When NpCs2Se2Br2 (I4/mmm, tetragonal) is calculated with r2SCAN+rVV10, the electron mass (in the ab plane) is 6.4 m_e.
We ran r2SCAN on YLiOTe (P4/nmm, tetragonal) and found that its electron mass (in the ab plane) is 1.2 m_e and its electron mass (along c) is 0.83 m_e.
When PbCsCl5 (Immm, orthorhombic) is calculated with r2SCAN+rVV10, the electron mass (along b) is 0.68 m_e, the electron mass (along a) is 1.4 m_e and the electron mass (along c) is 3.1 m_e.
When GeF2 (C2/c, monoclinic) is calculated with r2SCAN+rVV10, the electron mass (at 12° from the normal to the ab plane) is 0.71 m_e, the electron mass (along b) is 0.92 m_e and the electron mass (at 12° from a) is 2.2 m_e.
We ran r2SCAN+rVV10 on TiMnFr2S4 (Fddd, orthorhombic) and found that its electron mass (along a) is 1.2 m_e and its electron mass (along b) is 3.8 m_e.
When NpBi2Rb3Te6 (C2/m, monoclinic) is calculated with r2SCAN+rVV10, the electron mass (along a) is 0.43 m_e, the electron mass (along b) is 0.44 m_e and the electron mass (normal to the ab plane) is 19 m_e.
We ran r2SCAN+U on MoSc2Na2O6 (C2/m, monoclinic) and found that its electron mass (at 6° from [101]) is 2.6 m_e, its electron mass (along b) is 3.0 m_e and its electron mass (at 3° from [10−1]) is 8.5 m_e.
When Ru2NiBa3O9 (P6_3/mmc, hexagonal) is calculated with r2SCAN+U, the electron mass (in the ab plane) is 9.8 m_e and the electron mass (along c) is 12 m_e.
When CdCl2-type NiI2 is calculated with r2SCAN+U+rVV10, the electron mass (in the ab plane) is 1.4 m_e and the electron mass (along c) is 24 m_e.
We ran r2SCAN+rVV10 on AgRb2CsS2 (Pnnm, orthorhombic) and found that its electron mass (along a) is 0.36 m_e, its electron mass (along b) is 0.54 m_e and its electron mass (along c) is 0.71 m_e.
We ran r2SCAN on GaBaH5 (P2_1, monoclinic) and found that its electron mass (along c) is 0.30 m_e, its electron mass (along b) is 0.92 m_e and its electron mass (along a) is 1.9 m_e.
We ran r2SCAN+rVV10 on PtCu2Br5 (P1, triclinic) and found that its electron mass (at 2° from a) is 0.24 m_e, its electron mass (at 2° from [01−1]) is 9.5 m_e and its electron mass (at 4° from [1−1−1]) is 18 m_e.
When LuGeTe3 (P-31m, trigonal) is calculated with r2SCAN+rVV10, the electron mass (in the ab plane) is 0.36 m_e and the electron mass (along c) is 2.2 m_e.
We ran r2SCAN+U on UAgF6 (R-3, rhombohedral) and found that its electron mass (in the ab plane) is 7.6 m_e and its electron mass (along c) is 5.6 m_e.
When CuScSn2S5 (Cmc21) is calculated with r2SCAN, the electron mass (along a) is 0.78 m_e, the electron mass (along c) is 0.92 m_e and the electron mass (along b) is 1.3 m_e.
When C17H10ClN3O2 (P-1, triclinic) is calculated with r2SCAN+rVV10, the electron mass (at 16° from a) is 3.3 m_e, the electron mass (at 14° from [1−11]) is 5.1 m_e and the electron mass (at 26° from [011]) is 14 m_e.
We ran r2SCAN+rVV10 on Y2OCl3 (C2/m, monoclinic) and found that its electron mass (along b) is 2.0 m_e, its electron mass (at 2° from a) is 2.1 m_e and its electron mass (at 2° from the normal to the ab plane) is 15 m_e.
When IrInSr2O6 double perovskite is calculated with r2SCAN, the electron mass (at 12° from c) is 3.9 m_e, the electron mass (along b) is 4.2 m_e and the electron mass (at 12° from the normal to the bc plane) is 6.3 m_e.
We ran r2SCAN on Li3AlGeO5 (Pna21) and found that its electron mass (along c) is 0.49 m_e, its electron mass (along a) is 0.52 m_e and its electron mass (along b) is 0.54 m_e.
When Fe5Bi4LaO15 (P1, triclinic) is calculated with r2SCAN+U, the electron mass (at 8° from the normal to the ac plane) is 3.7 m_e and the electron mass (at 2° from a) is 4.5 m_e.
When NbMgLaSrO6 (I-4, tetragonal) is calculated with r2SCAN, the electron mass (in the ab plane) is 2.5 m_e and the electron mass (along c) is 1.2 m_e.
When KPH2S2 (C2/c, monoclinic) is calculated with r2SCAN, the electron mass (at 2° from a) is 0.59 m_e, the electron mass (along b) is 0.65 m_e and the electron mass (at 2° from the normal to the ab plane) is 3.2 m_e.
We ran r2SCAN+rVV10 on C10H10CoI (Cmcm, orthorhombic) and found that its electron mass (along a) is 0.75 m_e, its electron mass (along b) is 2.6 m_e and its electron mass (along c) is 4.4 m_e.
When KNa2PO3S (Cm) is calculated with r2SCAN, the electron mass (at 18° from the normal to the bc plane) is 0.39 m_e, the electron mass (along b) is 0.45 m_e and the electron mass (at 18° from c) is 0.49 m_e.
We ran r2SCAN+rVV10 on ScTlNa2Br6 (R3, rhombohedral) and found that its electron mass (in the ab plane) is 5.4 m_e and its electron mass (along c) is 4.3 m_e.
We ran r2SCAN+rVV10 on 3R-MoSeS and found that its electron mass (in the ab plane) is 0.73 m_e and its electron mass (along c) is 0.61 m_e.
We ran r2SCAN+rVV10 on anti-Ruddlesden-Popper Ba4Sb2O (I4/mmm, tetragonal) and found that its electron mass (in the ab plane) is 0.19 m_e and its electron mass (along c) is 0.84 m_e.
We ran r2SCAN on Ra2BiAmO6 (C2/m) and found that its electron mass (along b) is 1.3 m_e, its electron mass (at 15° from the normal to the ab plane) is 2.8 m_e and its electron mass (at 15° from a) is 41 m_e.
We ran r2SCAN+rVV10 on PrKSiS4 (P2_1, monoclinic) and found that its electron mass (along b) is 0.78 m_e, its electron mass (at 15° from a) is 1.2 m_e and its electron mass (at 15° from the normal to the ab plane) is 3.9 m_e.
We ran r2SCAN+rVV10 on C10H10Ag3N3O12S2 (Pc, monoclinic) and found that its electron mass (along b) is 3.5 m_e and its electron mass (along c) is 5.4 m_e.
We ran r2SCAN+rVV10 on Cs2HF (R-3m, rhombohedral) and found that its electron mass (in the ab plane) is 0.59 m_e and its electron mass (along c) is 1.2 m_e.
When C13H7F4N (Pc, monoclinic) is calculated with r2SCAN+rVV10, the electron mass (at 3° from a) is 2.7 m_e, the electron mass (at 3° from the normal to the ab plane) is 10 m_e and the electron mass (along b) is 12 m_e.